1. BaMg₂AgGa (space group I4mm): r²SCAN unscreened free-carrier plasma energy ħω_p 3.68 eV, minimum unscreened ħω_p over polarizations 3.31 eV, lowest plasmon energy 9.62 eV, −ε′/ε″ (633 nm) 0.41, solar-weighted absorptance of an optically thick sample 36 %, fraction of daylight transmitted by a 10-nm-thick film 25 %
2. Fe₂OF₃ (space group Cm): r²SCAN+U shifted to the HSE06 gap refractive index n along [010] at λ = 589 nm 1.74, n at 589 nm along the indicatrix axis 14° from the crystallographic c axis 1.76, refractive index at 589 nm in a direction 58° from the a axis 2.12
3. ScPt₂Ga (space group I4/mmm): r²SCAN first-neighbor distance r(Pt–Ga) 2.79 Å, first-neighbor distance r(Sc–Pt) 2.79 Å
4. CaSc₃Au₄ (space group R3̄m): r²SCAN bulk modulus 88 GPa